First-principles data

C15 TiCo2, silver-for-titanium substitution, 1 in 16; DFT (PBEsol); substitution energy 1.58 eV
Ag8Ga(110) (I4/mmm), 12.1 Å film; HSE06 hybrid DFT; work function 4.03 eV
Cs2TlVF6, (110) film, about 13 Å thick, with Cl for the outermost F; r2SCAN meta-GGA; magnetic moment 0.20 μB per atom
Cd6HgSe7 (R3m), neutral selenium vacancy (site 1 of 7), 42-atom cell, from the pure elements; PET-MAD-S 1.6 (machine-learned potential); formation energy 2.99 eV
alpha-cristobalite SiO2 (P41212), (001) surface, 8.8 Å film; DFT (PBEsol); electron affinity 4.41 eV; vs experiment: SiO2 (amorphous): electron affinity 0.9 eV (298 K)
SrMg2F6 (P-31m); HSE06 hybrid DFT; calculated smallest direct gap 9.433 eV
Ta2Rh3(010) (Fdd2), 13.1 Å film; HSE12s (remark: doubtful: it includes the strain energy of another functional's geometry); surface energy 2.94 J/m²
InSbCl6 (P312); vdW-DF-C09; calculated widest gap near the Fermi level 2.695 eV; calculated gap between filled and empty levels 2.695 eV
VW8(100) (I4/mmm), 14.1 Å film; DFT (PBEsol); calculated band gap 0.00 eV
Y5HfN6 (C2/m); r2SCAN meta-GGA; density of states within about 0.4 eV of the Fermi level 0.122 states/eV per atom
CoPtCu4(11-20) (P-3m1), 7.8 Å film; r2SCAN+rVV10 (remark: doubtful: it includes the strain energy of another functional's geometry); surface energy 2.18 J/m²
BaZrIr (P4/nmm), (100) surface, 11.7 Å film; DFT-LDA (remark: doubtful: it includes the strain energy of another functional's geometry); surface energy 1.18 J/m²
fcc Rh(001), 17.0 Å film; DFT-LDA; density of states within about 0.2 eV of the Fermi level 1.421 states/eV per atom
Ca2MgNi2 (C2/m), Cu substituting for Mg, 1 in 7; HSE06 hybrid DFT; density of states within about 0.4 eV of the Fermi level 0.352 states/eV per atom
Ca3Mg2In2(010) (Immm), 10.0 Å film; HSE12s (remark: doubtful: it includes the strain energy of another functional's geometry); surface energy 0.80 J/m²
RaPo3 (P4/mbm), (100) surface, 12.3 Å film; r2SCAN meta-GGA; surface energy 0.26 J/m²
GaAl4B3N8 (Cm), neutral aluminum vacancy (site 4 of 4), 32-atom cell, from the pure elements; HSE06 hybrid DFT; formation energy 8.96 eV
InSbSe3, neutral selenium vacancy (next to 3 In and 3 Sb) in a sheet, 20-atom cell; HSEsol; ionization energy 5.46 eV
Mg3HgSe4 (P-43m); PET-OMat-S (machine-learned potential); Poisson's ratio (Hill average) 0.349; longitudinal speed of sound in a polycrystal 3.783 km/s; transverse speed of sound in a polycrystal 1.820 km/s; elastic Debye temperature 201.0 K
Sc4TiAl3 (P4/mmm), neutral scandium vacancy, 32-atom cell; HSE06 hybrid DFT; density of states within about 0.4 eV of the Fermi level 0.429 states/eV per atom; spin polarisation near the Fermi level -3.52 %; net spin moment of the cell 12.82 μB; largest spin moment on one atom 1.979 μB
Y8CoIr3Pd2 (Pm); r2SCAN meta-GGA; density 8.204 g/cm³; mean distance to the nearest neighbour 2.916 Å; lattice constant a 8.340 Å; lattice constant b 4.814 Å; lattice constant c 8.341 Å; β of the conventional cell 109.5 °
Sr3MnN3 (Cmcm), zinc-for-manganese substitution, 1 in 4; AM05 (remark: doubtful: it includes the strain energy of another functional's geometry); substitution energy 1.36 eV
Mg2Cd3SeTe4 (R3m); DFT (PBEsol); formation energy -0.59 eV per atom
MgV2O2F8, neutral vanadium vacancy in a sheet, 26-atom cell; SOGGA; net spin moment of the cell 1 μB; largest spin moment on one atom 0.377 μB
MnB2 (P6/mmm), fluorine-for-boron substitution, 1 in 16; DFT (PBEsol); density of states within about 0.4 eV of the Fermi level 0.358 states/eV per atom; spin polarisation near the Fermi level -9.91 %; net spin moment of the cell 2.341 μB; largest spin moment on one atom 2.311 μB
Cu2GeSSe2 (Cmc21); r2SCAN+rVV10; volume 20.1 Å³ per atom
V2AlC MAX phase, selenium-for-carbon substitution, 1 in 8; MACE-MPA-0 (machine-learned potential); substitution energy 3.57 eV
Sr3RuO6 (R-3); AM05; density of states within about 0.4 eV of the Fermi level 0.424 states/eV per atom; spin polarisation near the Fermi level 72.41 %; largest spin moment on one atom 1.258 μB
Ba2MgZn3Si4 (P-4m2), lead-for-silicon substitution (site 1 of 3), 12.5% Pb; HSE06 hybrid DFT (remark: doubtful); density of states within about 0.4 eV of the Fermi level 0.226 states/eV per atom
CdO (P3m1), aluminum-for-cadmium substitution (site 2 of 6), 1 in 24; r2SCAN meta-GGA (remark: doubtful); net spin moment of the cell 0.486 μB; largest spin moment on one atom 0.013 μB
Sc2CoNiGa10 (P4/mmm), neutral gallium antisite on the scandium site, 28-atom cell, from the pure elements; PET-OMAD-S (machine-learned potential); formation energy 2.91 eV
Sc3Ru2Ga(110) (P4/mmm), 9.1 Å film; r2SCAN meta-GGA; density of states within about 0.2 eV of the Fermi level 0.740 states/eV per atom